According to r2SCAN ΔSCF on r2SCAN+rVV10 geometries, an I atom (bonded to Si) of intact adsorbed SiH2I2 on (2×2)-O/Ru(0001) (0.25 ML, hcp hollow) (coverage 0.99 per nm²) (remark: not checked against measurements; at best metastable, as a reacted form is lower) has an initial-state part of the I 3d5/2 shift (relative to I bonded to Si in gaseous SiH2I2, after adding the adsorbate-free surface's work function) of -0.93 eV.